Calculated properties

CsGaHP3O10 (C2, monoclinic) / r2SCAN / electronic permittivity by r2SCAN: 2.41
Cu4TiS4 (I-42m) / r2SCAN / electronic permittivity by r2SCAN: 9.15
beryllium carbonate (I41/acd, tetragonal) / r2SCAN / electronic permittivity by r2SCAN: 2.38
LaBiS3 (Pnma) / r2SCAN / electronic permittivity by r2SCAN: 10.10
Na2Pb2S3 (I213, cubic) / r2SCAN / electronic permittivity by r2SCAN: 8.53
CsZnSb (P63/mmc, hexagonal) / r2SCAN / electronic permittivity by r2SCAN: 9.31
HfTa2O6F2 (Cm, monoclinic) / r2SCAN / electronic permittivity by r2SCAN: 4.13
Rb2Bi2ZrSe6 (P-31m, trigonal) / r2SCAN / electronic permittivity by r2SCAN: 7.99
Na4TlF5 (R-3m, rhombohedral) / r2SCAN / electronic permittivity by r2SCAN: 2.87
Bi2CuO2I3 (P4/nmm, tetragonal) / r2SCAN / electronic permittivity by r2SCAN: 6.81
LaClF2 (Cmcm) / r2SCAN / electronic permittivity by r2SCAN: 3.00
HgCdS2 (I-42d, tetragonal) / r2SCAN / electronic permittivity by r2SCAN: 7.34
K2BeC4 (I-42d, tetragonal) / r2SCAN / electronic permittivity by r2SCAN: 3.02
K2Be2O3 (P21/c, monoclinic) / r2SCAN / electronic permittivity by r2SCAN: 2.34
Ca3C3Cl2 (C2/m) / r2SCAN / electronic permittivity by r2SCAN: 4.33
NaCuC2 (P4/mmm, tetragonal) / r2SCAN / electronic permittivity by r2SCAN: 4.55